Formula	Symmetry	Case	Theory	Mean atomic volume [Å³/atom]
RuIrNi4Al2C	No. 123	periodic 2/2 multilayer	DFT (PBEsol)	11.5